Computed values

Crystal  Symmetry  Case  Theory  Remark  Average electron effective mass [m0]
C12H8O4S4  C2221  ε_biax = +2.4% in the (001) plane, all other strains zero  BLYP+D3  -  2.08
C4H9PO4Se  Pc  -  rVV10  doubtful  2.21
ordered Cs1.5Rb0.25K0.25AuP  Cm  -  r2SCAN  -  0.37
MgAg2ZrSe4  I-4  -  PBEsol  -  0.77
La1 Lu1 O3  P3m1  +0.8% isotropic strain within the (11-20) plane  PBEsol  -  1.08
Al1 Li1 Mg2 Te4  I-42m  -  r2SCAN  -  0.41
F3 P1  P63  P = 2 GPa  rev-vdW-DF2  doubtful  1.89
O4 Sb1 Y1  I41/amd  -  r2SCAN  -  0.43
ordered Si0.375Ge0.625O2  P1  -  vdW-DF2  -  0.45
O7 Si2 Y2  P21/m  -0.5% isotropic strain within the (010) plane  PBEsol  -  0.47
Ca1 Rb2 Se4 Sn2  C2/m  -  HSE06  -  0.32
C6H4N2O  P21/c  P = 0.5 GPa  HSE06+D3  doubtful  4.00